Computed values

## Al₂AsSb (P-4m2)
GGA-PBEsol results
single-crystal elastic constant C13: 46.24 GPa
single-crystal elastic constant C33: 92.39 GPa
single-crystal elastic constant C44: 42.67 GPa
isotropic Poisson ratio (VRH): 0.270
Vickers hardness (empirical model): 5.072 GPa
speed of sound (longitudinal, polycrystalline): 5.149 km/s

## D022 Al₃Ti
GGA-PBEsol results
single-crystal elastic constant C13: 48.44 GPa
single-crystal elastic constant C33: 226.9 GPa
single-crystal elastic constant C44: 98.00 GPa
isotropic Poisson ratio (VRH): 0.176
speed of sound (longitudinal, polycrystalline): 8.261 km/s
transverse wave speed cT in a polycrystalline solid: 5.179 km/s
measured: C13 = 45.5 GPa (tetragonal, single crystal), C33 = 217.5 GPa (tetragonal, single crystal), C44 = 92 GPa (tetragonal, single crystal), Poisson's ratio = 0.18

## MgO₂Zn (P-4m2)
GGA-PBEsol results
single-crystal elastic constant C13: 119.2 GPa
single-crystal elastic constant C33: 148.6 GPa
single-crystal elastic constant C44: 69.51 GPa
isotropic Poisson ratio (VRH): 0.357
speed of sound (longitudinal, polycrystalline): 6.642 km/s
transverse wave speed cT in a polycrystalline solid: 3.136 km/s

## AlN₂Ti (P4/mmm)
GGA-PBEsol results
single-crystal elastic constant C13: 155.8 GPa
single-crystal elastic constant C33: 460.2 GPa
single-crystal elastic constant C44: 195.8 GPa
isotropic Poisson ratio (VRH): 0.213
speed of sound (longitudinal, polycrystalline): 10.56 km/s
transverse wave speed cT in a polycrystalline solid: 6.378 km/s

## Mo₂Ti (I4/mmm)
GGA-PBEsol results
single-crystal elastic constant C13: 128.5 GPa
single-crystal elastic constant C33: 344.8 GPa
single-crystal elastic constant C44: 73.77 GPa
ħω_p (directional average): 6.359 eV
ab-plane unscreened plasma frequency: 7.079 eV
Drude plasma energy ħω_p along the c axis: 4.595 eV

## Al₄AsP₃ (P-4m2)
GGA-PBEsol results
single-crystal elastic constant C13: 63.22 GPa
single-crystal elastic constant C33: 122.2 GPa
single-crystal elastic constant C44: 57.37 GPa
isotropic Poisson ratio (VRH): 0.274
Vickers hardness (empirical model): 6.667 GPa
speed of sound (longitudinal, polycrystalline): 7.227 km/s

## AlIrNiTa (P4mm)
r2SCAN meta-GGA results
single-crystal elastic constant C13: 171.2 GPa
single-crystal elastic constant C33: 345.4 GPa
single-crystal elastic constant C44: 141.8 GPa
isotropic Poisson ratio (VRH): 0.290
speed of sound (longitudinal, polycrystalline): 5.281 km/s
transverse wave speed cT in a polycrystalline solid: 2.872 km/s

## GeMgS₃ (R-3)
GGA-PBEsol results
single-crystal elastic constant C13: 44.98 GPa
single-crystal elastic constant C33: 119.8 GPa
single-crystal elastic constant C44: 29.25 GPa
isotropic Poisson ratio (VRH): 0.310
speed of sound (longitudinal, polycrystalline): 5.983 km/s
transverse wave speed cT in a polycrystalline solid: 3.142 km/s

## LiTi₂ (P6₃/mmc)
GGA-PBEsol results
single-crystal elastic constant C13: 52.05 GPa
single-crystal elastic constant C33: 140.2 GPa
single-crystal elastic constant C44: 23.71 GPa
maximum spin magnetic moment on a single atom: 0.418 Bohr magnetons
isotropic Poisson ratio (VRH): 0.334
speed of sound (longitudinal, polycrystalline): 5.552 km/s

## NaTiS2 (R-3m)
GGA-PBEsol results
single-crystal elastic constant C13: 40.06 GPa
single-crystal elastic constant C33: 111.9 GPa
single-crystal elastic constant C44: 40.85 GPa
isotropic Poisson ratio (VRH): 0.242
speed of sound (longitudinal, polycrystalline): 6.220 km/s
transverse wave speed cT in a polycrystalline solid: 3.629 km/s

## AlCuPt (P3m1)
r2SCAN meta-GGA results
single-crystal elastic constant C13: 121.9 GPa
single-crystal elastic constant C33: 305.3 GPa
single-crystal elastic constant C44: 58.36 GPa
ħω_p (directional average): 7.115 eV
ab-plane unscreened plasma frequency: 6.728 eV
Drude plasma energy ħω_p along the c axis: 7.832 eV

## CdTe₂Zn (P-4m2)
GGA-PBEsol results
single-crystal elastic constant C13: 37.98 GPa
single-crystal elastic constant C33: 61.69 GPa
single-crystal elastic constant C44: 24.67 GPa
isotropic Poisson ratio (VRH): 0.324
speed of sound (longitudinal, polycrystalline): 3.466 km/s
transverse wave speed cT in a polycrystalline solid: 1.770 km/s

## Al₂As₂InSb (I-4m2)
GGA-PBE results
single-crystal elastic constant C13: 40.20 GPa
single-crystal elastic constant C33: 82.77 GPa
single-crystal elastic constant C44: 39.57 GPa
isotropic Poisson ratio (VRH): 0.261
Vickers hardness (empirical model): 4.681 GPa
speed of sound (longitudinal, polycrystalline): 4.655 km/s

## AgAlTi (I4mm)
r2SCAN meta-GGA results
single-crystal elastic constant C13: 91.09 GPa
single-crystal elastic constant C33: 160.6 GPa
single-crystal elastic constant C44: 84.10 GPa
ħω_p (directional average): 3.822 eV
ab-plane unscreened plasma frequency: 3.989 eV
Drude plasma energy ħω_p along the c axis: 3.463 eV

## Al₃As₂P (P3m1)
GGA-PBEsol results
single-crystal elastic constant C13: 41.03 GPa
single-crystal elastic constant C33: 148.6 GPa
single-crystal elastic constant C44: 36.34 GPa
isotropic Poisson ratio (VRH): 0.272
Vickers hardness (empirical model): 6.231 GPa
speed of sound (longitudinal, polycrystalline): 6.346 km/s

## Ni₂Si (I4/mmm)
GGA-PBEsol results
single-crystal elastic constant C13: 171.4 GPa
single-crystal elastic constant C33: 206.5 GPa
single-crystal elastic constant C44: 78.11 GPa
isotropic Poisson ratio (VRH): 0.378
speed of sound (longitudinal, polycrystalline): 6.137 km/s
transverse wave speed cT in a polycrystalline solid: 2.716 km/s

## Al₂RhTa (P4/mmm)
r2SCAN meta-GGA results
single-crystal elastic constant C13: 140.2 GPa
single-crystal elastic constant C33: 241.0 GPa
single-crystal elastic constant C44: 118.6 GPa
ħω_p (directional average): 5.362 eV
ab-plane unscreened plasma frequency: 5.853 eV
Drude plasma energy ħω_p along the c axis: 4.209 eV

## MoNZr (P3m1)
GGA-PBEsol results
single-crystal elastic constant C13: 142.4 GPa
single-crystal elastic constant C33: 407.9 GPa
single-crystal elastic constant C44: 86.10 GPa
ħω_p (directional average): 4.473 eV
ab-plane unscreened plasma frequency: 4.367 eV
Drude plasma energy ħω_p along the c axis: 4.678 eV

## GaAlN2 (P-4m2)
GGA-PBEsol results
single-crystal elastic constant C13: 153.7 GPa
single-crystal elastic constant C33: 274.0 GPa
single-crystal elastic constant C44: 164.6 GPa
isotropic Poisson ratio (VRH): 0.259
Vickers hardness (empirical model): 16.94 GPa
speed of sound (longitudinal, polycrystalline): 8.526 km/s

## Al₂NiRh (P4/mmm)
GGA-PBEsol results
single-crystal elastic constant C13: 161.8 GPa
single-crystal elastic constant C33: 245.4 GPa
single-crystal elastic constant C44: 123.1 GPa
ħω_p (directional average): 5.331 eV
ab-plane unscreened plasma frequency: 5.375 eV
Drude plasma energy ħω_p along the c axis: 5.241 eV

## MoTa₃ (P4/mmm)
GGA-PBEsol results
single-crystal elastic constant C13: 178.8 GPa
single-crystal elastic constant C33: 309.9 GPa
single-crystal elastic constant C44: 54.21 GPa
ħω_p (directional average): 8.191 eV
ab-plane unscreened plasma frequency: 8.068 eV
Drude plasma energy ħω_p along the c axis: 8.432 eV

## MgGeN2 (I-42d)
DFT-LDA results
single-crystal elastic constant C13: 144.2 GPa
single-crystal elastic constant C33: 188.6 GPa
single-crystal elastic constant C44: 140.9 GPa
isotropic Poisson ratio (VRH): 0.286
speed of sound (longitudinal, polycrystalline): 7.810 km/s
transverse wave speed cT in a polycrystalline solid: 4.278 km/s

## MoSb (P-6m2)
GGA-PBEsol results
single-crystal elastic constant C13: 144.2 GPa
single-crystal elastic constant C33: 297.4 GPa
single-crystal elastic constant C44: 140.4 GPa
isotropic Poisson ratio (VRH): 0.282
speed of sound (longitudinal, polycrystalline): 5.290 km/s
transverse wave speed cT in a polycrystalline solid: 2.914 km/s

## AgCu₂Rh (P3m1)
GGA-PBEsol results
single-crystal elastic constant C13: 112.2 GPa
single-crystal elastic constant C33: 277.5 GPa
single-crystal elastic constant C44: 44.00 GPa
ħω_p (directional average): 6.324 eV
ab-plane unscreened plasma frequency: 6.882 eV
Drude plasma energy ħω_p along the c axis: 5.025 eV

## InN₂Sc (P-4m2)
GGA-PBE results
single-crystal elastic constant C13: 110.9 GPa
single-crystal elastic constant C33: 158.5 GPa
single-crystal elastic constant C44: 61.56 GPa
isotropic Poisson ratio (VRH): 0.345
speed of sound (longitudinal, polycrystalline): 6.116 km/s
transverse wave speed cT in a polycrystalline solid: 2.976 km/s

## ZnSiN2 (R-3m), +0.8% biaxial strain in the (0001) plane
GGA-PBEsol results
single-crystal elastic constant C13: 97.73 GPa
single-crystal elastic constant C33: 484.0 GPa
single-crystal elastic constant C44: 65.19 GPa
E_strained − E_unstrained: 1.776 meV atom⁻¹
mean in-plane stress (negative in compression): 4.886 GPa
isotropic Poisson ratio (VRH): 0.282

## hexagonal Na3Sb (P63/mmc)
GGA-PBEsol results
single-crystal elastic constant C13: 4.69 GPa
single-crystal elastic constant C33: 48.10 GPa
single-crystal elastic constant C44: 8.63 GPa
isotropic Poisson ratio (VRH): 0.243
speed of sound (longitudinal, polycrystalline): 3.701 km/s
transverse wave speed cT in a polycrystalline solid: 2.157 km/s

## AsBaLi (P6₃/mmc)
GGA-PBEsol results
single-crystal elastic constant C13: 24.20 GPa
single-crystal elastic constant C33: 58.85 GPa
single-crystal elastic constant C44: 31.25 GPa
isotropic Poisson ratio (VRH): 0.202
speed of sound (longitudinal, polycrystalline): 4.112 km/s
transverse wave speed cT in a polycrystalline solid: 2.512 km/s

## hexagonal Li₃P
GGA-PBEsol results
single-crystal elastic constant C13: 3.60 GPa
single-crystal elastic constant C33: 106.3 GPa
single-crystal elastic constant C44: 25.54 GPa
isotropic Poisson ratio (VRH): 0.164
speed of sound (longitudinal, polycrystalline): 7.672 km/s
transverse wave speed cT in a polycrystalline solid: 4.865 km/s

## C₂SiTi (P3m1)
GGA-PBEsol results
single-crystal elastic constant C13: 135.8 GPa
single-crystal elastic constant C33: 191.9 GPa
single-crystal elastic constant C44: 70.91 GPa
isotropic Poisson ratio (VRH): 0.311
speed of sound (longitudinal, polycrystalline): 8.867 km/s
transverse wave speed cT in a polycrystalline solid: 4.646 km/s